Relaxed structures from a DFT study of interstitial O near the interface of SiO2 on Si(111)

They can include metastable forms and reference structures, such as a clean host or a free molecule. Learned potentials proposed many of the starting structures, and made any amorphous part.

A periodic cell (H6O86Si182, charge -2), relaxed in r2SCAN:
274
Lattice="11.5491 0 0 0 13.3358 0 -0.2515 0.7446 30.4363" pbc="T T T"
Si 9.475 3.618 0.54
Si 5.921 10.526 0.451
O 4.629 9.58 0.602
Si 7.625 0.278 0.67
Si 11.401 0.257 0.69
Si 1.864 3.385 0.747
Si 9.582 10.264 0.666
Si 3.743 0.378 0.773
Si 5.61 3.601 0.825
Si 3.587 6.807 0.775
Si 7.546 6.862 0.821
Si 11.514 6.897 0.758
Si 1.683 10.268 0.757
Si 7.638 9.174 1.332
Si 7.6 2.507 1.431
Si 11.371 2.471 1.434
Si 1.809 12.512 1.449
Si 1.76 5.613 1.518
Si 9.536 5.804 1.462
Si 11.395 9.12 1.545
Si 9.511 12.465 1.49
Si 5.683 12.592 1.481
Si 5.583 5.825 1.577
Si 3.438 8.995 1.561
Si 3.757 2.486 1.756
Si 7.587 9.161 3.738
Si 7.603 2.474 3.813
Si 11.424 2.484 3.819
Si 9.542 5.795 3.829
Si 1.81 12.493 3.821
Si 5.663 12.485 3.839
Si 9.518 12.477 3.844
Si 1.821 5.752 3.873
Si 5.644 5.816 3.911
Si 3.72 9.142 3.877
Si 11.423 9.134 3.883
Si 3.748 2.475 4.047
Si 9.516 1.364 4.621
Si 7.603 4.698 4.608
Si 1.803 7.997 4.626
Si 9.484 8.027 4.605
Si 5.678 8.056 4.613
Si 3.73 11.377 4.623
Si 7.591 11.357 4.6
Si 11.445 11.369 4.625
Si 1.781 1.355 4.662
Si 5.702 1.35 4.67
Si 3.744 4.707 4.729
Si 11.437 4.681 4.657
Si 1.803 1.35 7.02
Si 5.699 1.351 7.016
Si 9.525 1.361 6.983
Si 7.613 4.703 6.97
Si 11.451 4.688 7.005
Si 1.824 8.01 6.979
Si 5.689 8.049 6.976
Si 9.512 8.025 6.976
Si 3.748 11.371 6.989
Si 7.605 11.351 6.966
Si 11.45 11.364 6.98
Si 3.755 4.703 7.056
Si 1.821 10.236 7.746
Si 7.617 0.227 7.768
Si 11.432 0.235 7.791
Si 3.754 0.253 7.783
Si 1.825 3.577 7.785
Si 5.703 3.582 7.76
Si 9.525 3.582 7.761
Si 3.765 6.933 7.769
Si 7.596 6.918 7.775
Si 11.448 6.917 7.761
Si 9.531 10.247 7.761
Si 5.681 10.263 7.766
Si 3.773 0.249 10.149
Si 1.849 3.577 10.132
Si 5.731 3.578 10.104
Si 9.55 3.586 10.11
Si -0.066 6.918 10.119
Si 3.782 6.915 10.117
Si 7.619 6.917 10.14
Si 1.831 10.224 10.103
Si 9.553 10.248 10.128
Si 5.704 10.255 10.126
Si 7.628 13.56 10.12
Si 11.447 13.563 10.148
Si 7.648 2.445 10.881
Si -0.085 2.463 10.883
Si 3.802 2.496 10.88
Si 1.865 5.799 10.9
Si 5.694 5.787 10.904
Si 9.563 5.812 10.885
Si -0.087 9.122 10.937
Si 3.771 9.136 10.872
Si 7.634 9.146 10.911
Si 1.839 12.44 10.875
Si 5.706 12.466 10.924
Si 9.526 12.456 10.954
Si 7.677 2.44 13.229
Si -0.064 2.467 13.226
Si 3.83 2.522 13.228
Si 9.592 5.816 13.233
Si 3.776 9.132 13.212
Si 1.84 12.422 13.221
Si 1.89 5.797 13.263
Si 5.701 5.775 13.264
Si -0.089 9.111 13.318
Si 7.653 9.147 13.274
Si 5.715 12.467 13.29
Si 9.514 12.465 13.329
Si 1.906 1.347 13.832
Si 7.678 4.673 13.928
Si 5.712 8.021 13.937
Si 5.733 1.383 14.009
Si -0.039 4.683 14.01
Si 1.881 8.014 14.039
Si 3.781 11.334 14.009
Si 9.594 1.366 14.101
Si 9.526 7.995 14.135
Si -0.104 11.35 14.059
Si 3.786 4.707 14.169
Si 7.602 11.332 14.173
Si 1.962 1.328 16.117
Si 7.717 4.642 16.245
Si 5.718 8.021 16.254
Si 5.745 1.394 16.352
Si 0.002 4.691 16.358
Si 1.908 8.017 16.395
Si 3.763 11.322 16.355
Si 11.403 11.349 16.418
Si 9.64 1.389 16.493
Si 9.5 7.937 16.54
Si 3.799 4.715 16.612
Si 7.569 11.31 16.593
Si 3.832 13.561 17.023
Si 1.841 3.44 17.132
Si 5.823 3.623 17.149
Si 1.793 10.254 17.082
Si 0.103 13.608 17.061
Si 7.644 13.622 17.142
Si 9.639 3.657 17.228
Si 7.472 6.774 17.158
Si -0.012 6.905 17.164
Si 3.877 7.029 17.294
Si 5.578 10.135 17.263
Si 9.518 10.166 17.309
H 3.788 13.582 18.505
O 1.55 2.999 18.723
O 6.93 6.457 18.719
O 1.688 10.29 18.723
O 0.575 13.783 18.653
O 7.474 0.508 18.776
O 6.148 3.858 18.77
O 9.746 3.885 18.879
O 4.158 7.414 18.91
O 5.264 9.832 18.887
O 9.584 10.017 18.974
Si 1.23 1.637 19.535
Si 0.177 6.809 19.491
Si 6.572 5.158 19.646
Si 4.56 8.703 19.842
H 1.204 5.828 19.919
O 10.254 6.269 20.033
O 0.611 8.275 20.108
Si 1.64 9.54 20.139
Si 9.531 4.813 20.198
O 7.983 11.701 20.187
Si 8.071 13.309 20.154
O 2.578 1.116 20.266
O 9.602 13.775 20.331
Si 8.932 10.407 20.396
O 7.937 4.887 20.472
O 3.164 9.16 20.528
O 0.173 1.917 20.726
O 5.321 5.366 20.677
O 8.026 9.233 21.039
O 5.562 8.469 21.125
O 1.145 10.632 21.218
O 7.261 0.617 21.364
Si 10.688 0.893 21.427
O 4.798 1.505 21.534
O 10.156 4.157 21.521
O 10.079 10.727 21.476
Si 3.197 1.524 21.688
O -0.092 12.906 21.942
Si 6.74 9.157 22.021
Si -0.072 11.293 22.025
O 2.705 3.012 22.121
Si 5.195 5.527 22.279
Si 6.071 0.964 22.354
O 6.343 10.636 22.547
O 10.044 1.767 22.64
O 6.645 6.099 22.683
O 1.418 6.957 22.653
O 3.956 6.475 22.76
O 2.703 13.829 22.849
Si 10.43 3.338 22.868
H 0.667 7.406 23.046
O 5.099 4.13 23.096
O 5.62 13.013 23.184
O 0.414 3.444 23.283
O 6.615 2.048 23.409
O 7.12 8.42 23.437
Si 1.986 3.432 23.518
Si 2.582 6.404 23.637
O 0.092 10.86 23.562
Si 6.099 11.617 23.8
Si 7.033 6.91 24.009
O 9.648 3.988 24.109
O 2.426 4.862 24.058
Si 5.979 3.308 24.17
Si 2.316 0.755 24.409
O 8.44 6.344 24.613
O 2.377 2.347 24.653
O 4.867 11.129 24.715
O 7.422 11.84 24.736
O 0.801 13.631 24.681
O 7.193 4.112 24.835
H 9.915 13.072 24.825
Si 0.792 10.608 24.983
O 2.37 10.914 25
Si 8.637 4.779 25.059
O 5.806 6.655 25.062
O 2.458 7.175 25.069
O 0.655 9.042 25.305
O 5.015 2.874 25.387
O 3.363 13.304 25.355
Si 3.635 11.721 25.574
Si 11.144 13.076 25.614
Si 1.543 7.977 26.137
O 0.064 11.574 26.054
Si 7.574 11.921 26.356
O 9.103 4.677 26.603
Si 5.76 6.317 26.656
O 6.443 10.941 26.928
O 8.993 11.316 26.864
O 7.371 13.432 26.899
O 10.925 13.986 26.916
Si 5.069 3.282 26.954
O 0.415 7.166 26.997
O 5.758 4.75 27.052
O 7.116 7.03 27.127
O 2.529 8.671 27.218
O 3.928 11.515 27.156
O 4.442 6.925 27.324
O 8.464 2.371 27.606
O 3.605 3.334 27.606
O 5.899 2.15 27.742
O 10.897 3.147 27.825
O 10.669 9.393 27.774
Si 7.278 1.34 27.938
O 1.539 1.773 27.882
Si 9.371 3.679 27.857
Si 5.202 10.861 27.933
Si -0.058 1.653 28.039
O 9.519 7.058 28.113
Si 10.951 7.814 28.098
Si 3.775 8.152 28.121
Si 9.351 10.297 28.078
Si 8.014 7.634 28.295
O 8.122 9.246 28.251
O 4.87 9.322 28.264
Si 2.649 2.627 28.692
O 9.091 4.355 29.304
O 5.657 11.63 29.275
O 9.5 11.131 29.448
O 7.395 0.844 29.46
O 11.073 1.046 29.471
O 3.467 1.558 29.602
O 1.919 3.786 29.576
O 7.259 7.229 29.645
O 3.294 7.643 29.558
O 0.031 7.666 29.566
H 1.486 10.928 29.701
H 5.21 4.352 29.777

A periodic cell (H6O86Si182, charge +1, net moment 1 μB), relaxed in r2SCAN:
274
Lattice="11.5491 0 0 0 13.3358 0 -0.2515 0.7446 30.4363" pbc="T T T"
Si 9.492 3.555 0.544
Si 0.005 6.502 0.503
Si 7.541 0.223 0.64
O 11.527 8.107 0.62
Si 11.434 0.311 0.697
Si 1.982 3.395 0.732
Si 3.698 6.936 0.706
Si 5.598 10.296 0.668
Si 1.896 10.445 0.74
Si 9.54 10.396 0.664
Si 3.821 0.421 0.777
Si 5.663 3.659 0.799
Si 7.628 6.838 0.811
Si 7.611 9.17 1.314
Si 7.591 2.459 1.387
Si 11.454 2.521 1.434
Si 1.92 5.632 1.47
Si 9.563 5.707 1.484
Si 3.719 9.163 1.496
Si 11.486 9.467 1.526
Si 5.659 12.485 1.506
Si 1.88 12.641 1.475
Si 9.494 12.574 1.469
Si 5.643 5.873 1.562
Si 3.864 2.512 1.751
Si 7.613 9.162 3.721
Si 7.627 2.481 3.776
Si 11.461 2.498 3.811
Si 1.849 5.773 3.828
Si 9.579 5.795 3.829
Si 3.765 9.16 3.843
Si 11.474 9.171 3.848
Si 1.846 12.527 3.833
Si 9.53 12.498 3.821
Si 5.67 5.839 3.894
Si 5.679 12.499 3.856
Si 3.787 2.499 4.037
Si 9.542 1.384 4.609
Si 7.627 4.709 4.592
Si 1.846 8.021 4.595
Si 9.531 8.047 4.573
Si 5.708 8.075 4.618
Si 3.754 11.388 4.635
Si 7.615 11.365 4.593
Si 11.468 11.402 4.615
Si 1.82 1.387 4.674
Si 5.737 1.371 4.675
Si 3.767 4.736 4.717
Si 11.48 4.695 4.651
Si 9.54 8.045 6.949
Si 1.829 1.377 7.026
Si 5.722 1.367 7.016
Si 9.545 1.381 6.971
Si 3.774 4.724 7.044
Si 7.629 4.715 6.953
Si 11.479 4.709 6.996
Si 1.85 8.031 6.951
Si 5.708 8.065 6.976
Si 3.763 11.382 6.993
Si 7.626 11.367 6.957
Si 11.466 11.391 6.97
Si 1.833 10.255 7.748
Si 7.641 0.246 7.774
Si 3.775 0.271 7.791
Si 11.452 0.262 7.797
Si 1.847 3.604 7.801
Si 5.72 3.603 7.767
Si 9.546 3.604 7.756
Si 7.623 6.938 7.767
Si 11.474 6.942 7.754
Si 3.781 6.956 7.775
Si 5.701 10.281 7.774
Si 9.551 10.266 7.762
Si 1.85 3.603 10.144
Si 5.729 3.602 10.11
Si 9.55 3.607 10.103
Si -0.061 6.942 10.114
Si 3.782 6.941 10.121
Si 7.624 6.939 10.134
Si 1.828 10.248 10.103
Si 5.704 10.276 10.13
Si 9.554 10.27 10.13
Si 7.631 13.581 10.124
Si 3.777 0.269 10.156
Si 11.449 0.254 10.152
Si -0.089 2.491 10.9
Si 3.802 2.521 10.9
Si 7.648 2.47 10.893
Si 1.866 5.828 10.922
Si 5.695 5.814 10.918
Si 9.567 5.835 10.888
Si 3.768 9.165 10.886
Si 7.635 9.17 10.924
Si 1.839 12.464 10.893
Si 5.71 12.49 10.944
Si -0.086 9.148 10.951
Si 9.529 12.481 10.973
Si -0.083 2.49 13.241
Si 3.817 2.546 13.245
Si 7.664 2.463 13.239
Si 9.587 5.836 13.232
Si 3.763 9.161 13.225
Si 1.83 12.446 13.238
Si 1.881 5.822 13.282
Si 5.689 5.801 13.277
Si -0.097 9.136 13.327
Si 7.641 9.173 13.285
Si 5.709 12.489 13.31
Si 9.502 12.488 13.347
Si 1.889 1.374 13.857
Si 7.672 4.701 13.939
Si 5.72 1.407 14.035
Si -0.048 4.709 14.036
Si 5.699 8.051 13.961
Si 3.771 11.364 14.041
Si 9.575 1.391 14.134
Si 1.873 8.043 14.068
Si 9.516 8.017 14.137
Si -0.116 11.375 14.087
Si 3.775 4.733 14.2
Si 7.594 11.358 14.211
Si 1.927 1.347 16.139
Si 7.701 4.662 16.249
Si 5.692 8.048 16.275
Si 5.712 1.416 16.375
Si -0.013 4.721 16.382
Si 1.882 8.044 16.42
Si 3.741 11.35 16.387
Si 11.372 11.364 16.444
Si 9.599 1.413 16.526
Si 9.481 7.947 16.526
Si 3.776 4.737 16.646
Si 7.552 11.335 16.635
Si 1.773 10.284 17.121
Si 0.068 13.625 17.085
Si 3.8 13.591 17.053
Si 1.82 3.455 17.171
Si 5.815 3.646 17.167
Si 7.458 6.797 17.161
Si -0.034 6.937 17.185
Si 7.605 13.652 17.198
Si 9.627 3.689 17.255
Si 3.857 7.058 17.328
Si 5.561 10.161 17.3
Si 9.498 10.156 17.332
H 3.754 13.629 18.533
O 0.537 0.46 18.663
O 1.531 2.997 18.744
O 6.932 6.477 18.711
O 7.404 0.542 18.818
O 6.181 3.874 18.766
O 1.66 10.327 18.751
O 9.745 3.926 18.89
O 4.136 7.449 18.928
O 5.244 9.855 18.908
O 9.568 9.906 18.972
Si 0.176 6.841 19.516
Si 1.19 1.639 19.569
Si 6.584 5.18 19.654
H 1.217 5.851 19.873
Si 4.54 8.731 19.879
O 10.258 6.301 20.047
O 7.997 11.659 20.032
O 0.607 8.303 20.126
Si 9.539 4.844 20.227
Si 1.619 9.58 20.178
Si 8.023 13.264 20.167
O 2.523 1.082 20.286
Si 8.912 10.373 20.38
O 9.523 13.811 20.358
O 7.945 4.919 20.48
O 3.145 9.2 20.548
O 5.315 5.391 20.642
O 0.108 1.939 20.722
O 5.54 8.487 21.147
O 7.995 9.243 21.075
O 1.119 10.668 21.251
Si 10.624 0.924 21.446
O 10.054 10.755 21.432
O 7.182 13.709 21.434
O 10.177 4.192 21.537
O 4.758 1.335 21.555
Si 3.162 1.437 21.72
O -0.147 12.937 21.938
Si -0.12 11.326 22.033
Si 6.712 9.168 22.065
O 2.721 2.937 22.157
Si 5.18 5.524 22.251
Si 6.027 0.846 22.415
O 1.339 6.707 22.534
O 6.305 10.645 22.592
O 10.003 1.811 22.658
O 6.622 6.114 22.664
O 3.911 6.442 22.698
Si 10.443 3.37 22.889
H 0.532 7.072 22.904
O 2.635 13.749 22.866
O 5.11 4.107 23.024
O 6.613 2.02 23.336
O 0.433 3.428 23.285
O 5.595 12.989 23.387
O 7.075 8.417 23.475
Si 2.002 3.377 23.55
Si 2.534 6.319 23.564
O -0.014 10.897 23.571
Si 6.049 11.545 23.91
Si 6.982 6.895 24.019
Si 5.98 3.278 24.099
O 9.691 4.064 24.123
O 2.483 4.798 24.088
Si 2.258 0.688 24.428
O 2.351 2.277 24.683
O 8.369 6.339 24.676
O 0.732 13.596 24.688
O 7.203 4.061 24.768
O 4.815 11.016 24.803
O 2.35 7.195 24.922
O 7.356 11.666 24.874
H 9.842 13.055 24.906
O 5.724 6.597 25.024
Si 0.7 10.588 24.974
O 2.289 10.841 24.955
Si 8.613 4.765 25.066
O 5.007 2.856 25.316
O 0.509 9.027 25.272
O 3.29 13.217 25.372
Si 3.539 11.631 25.582
Si 11.098 13.049 25.652
Si 1.403 7.911 26.017
O 0.019 11.545 26.085
Si 7.57 11.854 26.473
O 9.036 4.585 26.615
Si 5.638 6.265 26.613
O 0.261 7.026 26.774
Si 5.103 3.236 26.884
O 8.967 11.15 26.912
O 7.544 13.42 26.884
O 5.787 4.707 27.013
O 10.937 13.967 26.96
O 4.236 6.74 27.233
O 6.864 7.136 27.159
O 2.355 8.537 27.176
O 3.765 11.414 27.173
O 6.377 11.118 27.253
O 5.959 2.1 27.637
O 3.654 3.282 27.575
O 8.529 2.315 27.82
O 10.941 3.155 27.811
Si 7.312 1.285 27.939
O 1.575 1.746 27.914
Si 9.405 3.658 27.887
O 9.341 6.974 27.865
O 10.658 9.205 27.923
Si -0.027 1.657 28.041
Si 10.839 7.568 27.957
Si 3.657 8.033 27.994
O 4.802 9.164 28.028
Si 5.006 10.764 27.987
Si 9.363 10.177 28.151
Si 7.907 7.595 28.262
O 8.087 9.195 28.383
Si 2.709 2.603 28.676
O 9.176 4.389 29.324
O -0.091 6.985 29.336
O 7.248 14.047 29.449
O 11.102 1.082 29.494
O 3.283 7.643 29.509
O 9.532 11.104 29.464
O 5.081 11.308 29.5
O 3.548 1.558 29.605
O 2.006 3.774 29.573
O 7.304 7.111 29.67
H 1.585 11.123 29.686
H 5.24 4.394 29.755

A periodic cell (H6O86Si182), relaxed in HSE06:
274
Lattice="11.5491 0 0 0 13.3358 0 -0.2515 0.7446 30.4363" pbc="T T T"
Si 0.003 6.504 0.521
Si 9.498 3.544 0.557
Si 7.542 0.231 0.664
Si 11.444 0.309 0.72
Si 3.707 6.936 0.721
O 11.526 8.102 0.671
Si 5.597 10.294 0.685
Si 9.54 10.394 0.688
Si 3.825 0.422 0.808
Si 1.987 3.396 0.764
Si 5.667 3.659 0.836
Si 7.631 6.841 0.836
Si 1.897 10.445 0.772
Si 7.607 9.17 1.335
Si 7.593 2.461 1.415
Si 11.455 2.517 1.454
Si 1.921 5.635 1.478
Si 9.56 5.698 1.492
Si 3.718 9.161 1.514
Si 5.659 12.481 1.519
Si 1.883 12.64 1.502
Si 9.495 12.575 1.48
Si 5.644 5.874 1.582
Si 11.485 9.472 1.556
Si 3.864 2.51 1.779
Si 7.613 9.165 3.74
Si 7.631 2.483 3.799
Si 11.463 2.499 3.83
Si 1.851 5.777 3.838
Si 9.582 5.794 3.84
Si 9.531 12.501 3.834
Si 5.672 5.842 3.912
Si 3.767 9.161 3.86
Si 11.474 9.177 3.873
Si 1.849 12.529 3.856
Si 5.682 12.499 3.869
Si 3.789 2.501 4.063
Si 9.542 1.383 4.623
Si 7.626 4.711 4.603
Si 1.845 8.022 4.605
Si 9.528 8.045 4.581
Si 5.707 8.075 4.631
Si 3.755 11.388 4.646
Si 7.614 11.367 4.603
Si 11.465 11.408 4.63
Si 1.819 1.388 4.688
Si 5.736 1.37 4.686
Si 3.765 4.739 4.726
Si 11.48 4.696 4.659
Si 1.829 1.379 7.037
Si 5.724 1.367 7.026
Si 9.547 1.382 6.982
Si 7.63 4.718 6.961
Si 11.481 4.712 7.004
Si 1.85 8.033 6.96
Si 9.539 8.046 6.956
Si 5.709 8.067 6.987
Si 3.765 11.384 7.002
Si 7.627 11.369 6.966
Si 11.465 11.394 6.982
Si 3.775 4.728 7.053
Si 1.83 10.257 7.749
Si 7.639 0.246 7.777
Si 3.773 0.271 7.794
Si 11.45 0.264 7.802
Si 1.845 3.605 7.802
Si 5.718 3.604 7.766
Si 9.544 3.606 7.757
Si 7.621 6.938 7.77
Si 11.471 6.943 7.756
Si 3.779 6.956 7.778
Si 5.699 10.283 7.777
Si 9.548 10.266 7.764
Si 7.632 0.247 10.126
Si 1.851 3.605 10.144
Si 5.729 3.604 10.108
Si 9.55 3.61 10.104
Si -0.062 6.944 10.115
Si 3.782 6.943 10.122
Si 7.624 6.941 10.135
Si 1.828 10.25 10.102
Si 5.705 10.279 10.132
Si 9.554 10.271 10.13
Si 3.776 0.271 10.157
Si 11.449 0.256 10.155
Si 3.8 2.521 10.893
Si 7.644 2.471 10.885
Si 11.457 2.493 10.892
Si 1.862 5.828 10.914
Si 5.692 5.815 10.91
Si 9.564 5.836 10.884
Si -0.089 9.149 10.944
Si 3.765 9.166 10.878
Si 7.632 9.17 10.917
Si 1.836 12.465 10.886
Si 5.706 12.491 10.938
Si 9.526 12.481 10.964
Si -0.083 2.493 13.231
Si 3.818 2.548 13.237
Si 7.663 2.467 13.23
Si 9.585 5.839 13.229
Si 3.762 9.162 13.216
Si 1.83 12.448 13.23
Si 1.879 5.824 13.273
Si 5.689 5.802 13.267
Si -0.099 9.139 13.32
Si 7.64 9.173 13.276
Si 5.707 12.493 13.301
Si 9.503 12.49 13.336
Si 1.885 1.376 13.837
Si 7.666 4.701 13.925
Si 5.694 8.051 13.941
Si 5.717 1.409 14.022
Si -0.052 4.709 14.022
Si 1.867 8.042 14.049
Si 3.767 11.365 14.025
Si 9.57 1.391 14.113
Si 9.512 8.019 14.126
Si 11.429 11.376 14.07
Si 3.77 4.734 14.181
Si 7.589 11.358 14.186
Si 1.929 1.352 16.118
Si 7.698 4.665 16.235
Si 5.691 8.05 16.255
Si 5.717 1.419 16.363
Si -0.014 4.72 16.368
Si 1.882 8.045 16.4
Si 3.738 11.352 16.37
Si 11.372 11.368 16.427
Si 9.603 1.414 16.503
Si 9.477 7.954 16.517
Si 3.775 4.742 16.623
Si 7.546 11.336 16.603
Si 3.798 13.592 17.025
Si 1.82 3.456 17.148
Si 5.806 3.65 17.146
Si 7.451 6.797 17.138
Si 1.766 10.282 17.094
Si 0.067 13.631 17.057
Si 9.619 3.686 17.227
Si -0.04 6.937 17.161
Si 7.608 13.646 17.169
Si 3.854 7.06 17.301
Si 5.556 10.161 17.27
Si 9.485 10.168 17.308
H 3.743 13.631 18.503
O 0.541 0.467 18.635
O 1.541 2.995 18.724
O 6.922 6.477 18.69
O 1.656 10.313 18.725
O 7.423 0.521 18.793
O 6.156 3.885 18.75
O 9.735 3.921 18.864
O 4.139 7.454 18.902
O 5.251 9.854 18.883
O 9.536 9.948 18.954
Si 1.199 1.637 19.541
Si 0.183 6.83 19.488
Si 6.576 5.184 19.631
H 1.232 5.848 19.842
Si 4.547 8.733 19.849
O 10.278 6.276 20.038
O 0.619 8.288 20.103
Si 1.625 9.568 20.148
O 7.986 11.677 20.095
Si 9.534 4.832 20.199
Si 8.024 13.283 20.16
O 2.531 1.085 20.267
O 9.528 13.814 20.348
O 7.943 4.927 20.448
Si 8.905 10.382 20.377
O 3.152 9.201 20.519
O 5.325 5.388 20.647
O 0.125 1.92 20.707
O 5.542 8.493 21.126
O 7.996 9.244 21.065
O 1.124 10.65 21.226
Si 10.639 0.909 21.427
O 10.065 10.724 21.424
O 7.185 13.793 21.404
O 10.139 4.162 21.516
O 4.747 1.34 21.566
Si 3.152 1.439 21.706
O -0.149 12.913 21.913
Si -0.111 11.304 22.011
O 2.709 2.935 22.144
Si 6.717 9.149 22.054
Si 5.191 5.507 22.254
Si 6.024 0.853 22.407
O 1.371 6.727 22.528
O 10.031 1.789 22.649
O 6.309 10.608 22.619
O 6.634 6.081 22.676
O 3.933 6.429 22.721
Si 10.433 3.356 22.868
H 0.572 7.111 22.887
O 2.618 13.754 22.851
O 5.116 4.091 23.027
O 0.422 3.458 23.255
O 5.618 12.96 23.338
O 6.583 1.996 23.38
O 7.1 8.383 23.45
Si 1.985 3.38 23.529
O 0.012 10.881 23.549
Si 2.544 6.316 23.568
Si 6.054 11.534 23.912
Si 7.002 6.874 24.017
Si 5.969 3.273 24.121
O 9.675 4.027 24.109
O 2.474 4.793 24.073
Si 2.247 0.689 24.411
O 2.32 2.278 24.66
O 8.384 6.311 24.674
O 0.732 13.58 24.687
O 7.201 4.045 24.785
O 4.811 11.034 24.805
O 2.339 7.173 24.934
O 7.347 11.673 24.892
H 9.838 13.087 24.935
O 5.753 6.604 25.036
Si 0.706 10.583 24.961
O 2.291 10.853 24.972
Si 8.619 4.737 25.068
O 4.987 2.886 25.34
O 0.527 9.022 25.259
O 3.292 13.231 25.349
Si 3.54 11.651 25.585
Si 11.104 13.046 25.662
Si 1.395 7.9 26.022
O 0 11.529 26.062
Si 7.555 11.857 26.492
O 9.058 4.565 26.612
Si 5.647 6.28 26.623
O 0.239 7.038 26.778
Si 5.102 3.256 26.907
O 8.952 11.16 26.936
O 7.52 13.418 26.908
O 5.788 4.724 27.028
O 10.986 13.942 26.985
O 4.242 6.755 27.228
O 6.864 7.149 27.181
O 2.339 8.515 27.189
O 3.768 11.453 27.177
O 6.364 11.117 27.262
O 5.968 2.119 27.639
O 3.666 3.299 27.616
O 8.537 2.302 27.804
O 10.948 3.134 27.811
O 1.594 1.76 27.936
Si 9.416 3.639 27.892
O 9.335 6.981 27.883
O 10.643 9.215 27.925
Si 7.309 1.293 27.954
Si 10.828 7.582 27.97
Si 3.651 8.033 28.001
O 4.772 9.184 28.008
Si 4.991 10.777 27.997
Si -0.003 1.648 28.064
Si 9.352 10.185 28.17
Si 7.904 7.604 28.286
O 8.082 9.201 28.397
Si 2.719 2.613 28.713
O 9.185 4.355 29.332
O -0.097 7.017 29.348
O 7.247 0.747 29.468
O 11.129 1.083 29.516
O 3.309 7.647 29.52
O 9.527 11.097 29.486
O 5.076 11.296 29.514
O 3.548 1.564 29.637
O 2.01 3.78 29.603
O 7.306 7.126 29.691
H 1.583 11.13 29.719
H 5.25 4.391 29.793
